| Compound | Symmetry | Case | Theory | Remark | Defect formation energy [eV] |
|---|---|---|---|---|---|
| Ge4Hf5 | No. 193 | neutral vacant Hf site (8-fold site), supercell of 36 atoms, under germanium-rich conditions | MACE-MPA-0 (machine-learned potential) | - | 0.79 |
| Hf4S7Se | - | neutral Hf vacancy (site 2 of 4) in a sheet, 36-atom cell, from the pure elements | SCAN+rVV10 | doubtful: it includes the strain energy of another functional's geometry | 8.33 |
| PS4Sc5 | No. 71 | neutral vacant Sc site (site 3 of 3), 30 atoms per supercell, pure elements as reference | DFT-HSE06 | doubtful: it includes the strain energy of another functional's geometry | 1.77 |
| calcium carbonate-IIIb | No. 2 | neutral vacant Ca site (8-fold site), 40 atoms per supercell, pure elements as reference | DFT-PBEsol | doubtful: this method may have relaxed the cell to another structure than the given one | 9.74 |